Compound; Symmetry; Theory; Elastic constant C11 [GPa]; Elastic constant C12 [GPa]; Elastic constant C13 [GPa]; Elastic constant C33 [GPa]; Elastic constant C44 [GPa]
Ag4Zn3; I4/mmm; PET-MAD-S 1.6 (machine-learned potential); 91.72; 77.91; 89.03; 81.76; 56.16
ZnHfN2; R-3m; PET-OMAD-S (machine-learned potential); 289.4; 92.20; 93.96; 500.1; -6.65